First-principles data

crystal & system & functional & remark & result \\
\hline
atomic O adsorbed on Al-terminated θ-CuAl2(001) & - & rev-vdW-DF2 & this method missed its lab check & formation energy (reference species: H$_2$O(g), H$_2$(g)) -2.11 eV \\
non-crystalline HfO$_2$ with 6.7 surface OH groups per square nanometer & reaction Hf(NEtMe)4 → HfC12H32N4(H)* (in which the surface's O-H bond parts, with what it took from the surface in brackets; Hf(NEtMe)4 = tetrakis(ethylmethylamido)hafnium) at a full inhibitor layer of (dimethylamino)trimethylsilane (bound by SiMe3(NMe2) + H* → SiC3H9* + C2H7N; 2.5 per nm²), surface cell area 1.19 nm², p = 10 Pa & transition-state theory on ωB97M-V//r²SCAN+rVV10 & not checked against measurements; a product has no bond to the surface, and might desorb; an unconfirmed saddle; one patch of a glass that a learned potential made; with estimated vibrations & log10 of the reverse rate constant in s⁻¹ at 250 °C 12.7 \\
gaseous Fe(thd)2 & thd: 2,2,6,6-tetramethyl-3,5-heptanedionato & ωB97M-V//PBE0-D3(BJ) & - & multiplicity of the most stable spin state 5 \\
pristine Ru(0001) & surface Ru atom (bonded to 9 Ru, and to Si of the adsorbate; level with the adsorbate-free surface's top heavy atom; one of 3 alike) beside reacted SiBr4 (split into BrSi (on Ru) and 3 × Br (on Ru)), θ = 0.99 nm⁻² & r²SCAN ΔSCF on r²SCAN+rVV10 geometries & its lab check passed, but had no case like this; other products may be lower & ruthenium 3d5/2 electron binding energy below the Fermi level after calibration against a single experimental peak 279.61 eV; Ru 3d5/2 BE shift from the substrate signal -0.38 eV; initial-state term of ΔE$_B$(Ru 3d5/2) relative to the substrate line -0.37 eV; final-state term of ΔE$_B$(Ru 3d5/2) relative to the substrate peak -0.01 eV \\
6-cation-layer rutile (P42/mnm) TiO$_2$(100) slab in vacuum & 2×2 lateral supercell (A = 54 Å²), top and bottom surfaces each carrying 3 HF & one-shot HSE06 on r²SCAN+rVV10 orbitals and geometries & not checked against measurements; sensitive to the arrangement of H; the k-mesh can miss a band edge & ionisation potential averaged over the two faces 8.50 eV \\
hydrogen-terminated silicon (111) surface with a single hydrogen atom on every outermost silicon atom & ordered monolayer of the alkyne C10H18 (Si-H* + R-C≡CH → Si-CH=CHR*, R = octyl) & BEEF-vdW on rev-vdW-DF2 geometries & this kind of calculation missed its lab check & most stable coverage by energy per molecule (among 3.13, 3.91 and 5.21) 3.91 molecules/nm² \\
CH3 adsorbed on hydroxylated α-Al2O3(0001), with 15.3 bridging OH per nm² & coverage 0.73 per nm², intact & r²SCAN+rVV10 & not checked against measurements & adsorbate binding energy E$_b$ (more negative = stronger binding) -0.22 eV \\
CH$_2$CH$_2$OH* dissociation to CH$_2$CHOH* + H* at the (0001) surface of cobalt & - & optB88-vdW//rev-vdW-DF2 & not checked against measurements & reaction energy relative to isolated adsorbed species, without coadsorbate interactions -0.28 eV \\
amorphous InGaZnO4 (cooled at 3 K/ps) & Ga atom (bonded to 4 O at 1.82 to 1.91 Å), defect-free, quenched sample 1 & r2SCAN meta-GGA & such values missed their lab check; a learned potential made the glass & ⁷¹Ga quadrupole coupling C_Q (eQV_zz/h) 22.6 MHz; η$_Q$ 0.60 \\
bare, unpassivated (001) surface of the C54 polymorph of TiSi$_2$ & C atom (bonded to 3 H and Si; one of 2 alike) of intact adsorbed SiMe2(NMe2)2, θ = 0.64 nm⁻² & r²SCAN+rVV10 & the thin slab distorts; the surface is metastable, as it has a lower form & r(C-H) 1.09 Å; r(C-Si) 1.86 Å; height relative to the topmost heavy atom of the surface before adsorption 3.6 Å \\
reactant complex of the gas-phase reaction Ru(C2H5)Cp(CO) + SiH3NHSiH3 → RuH(N(SiH3)2)(C2H5)Cp(CO) & singlet; second reactant: a molecular model of an imide bridge; surface modeled: silicon nitride & PBE0-D3(BJ)//ωB97X-D3(BJ) & not checked against measurements & H − H(separated reactants) at 298 K -35.6 kJ mol⁻¹ \\
fluorinated silica glass (SiOF) at 7 at.% F (simulated as Si$_{36}$F$_8$O$_{68}$) & one NH3 molecule, energetically preferred site in one glass model, centered 1.19 Å from the nearest atom of the unperturbed network, closest approach N–Si at 1.97 Å & rev-vdW-DF2 on r²SCAN+rVV10 geometries & not checked against measurements; the glass is a bond-switching model & insertion energy (from the gas phase, negative when bound) -0.49 eV \\